Computed values

Within r2SCAN meta-GGA, a Fe-on-Ti substitution (Fe_Ti) in rutile TiO2 (spin magnetic moments of 3 and 4 μB in charge states +1 and 0, respectively) (remark: one charge is never the lowest (negative U); the spin is unsure; depends on the cell's size; the host also self-traps holes; from an extrapolated curve; such barriers missed their lab check, and real ones can be far lower) is found to have a Marcus-theory energy barrier to hole capture, initial charge 0 of 0.08 eV.
Within r2SCAN meta-GGA, the Be-vacancy pair (Be_Ga–V_Ga) in wurtzite GaN (total magnetic moment 3 μB for q = -1 and 2 μB for q = -2, metastable configuration at q = -2) (remark: the spin is unsure; such barriers missed their lab check, and real ones can be far lower) is found to have a Marcus barrier for electron capture in charge state -1 of 0.39 eV and a Marcus-theory energy barrier to hole capture, initial charge -2 of 0.56 eV.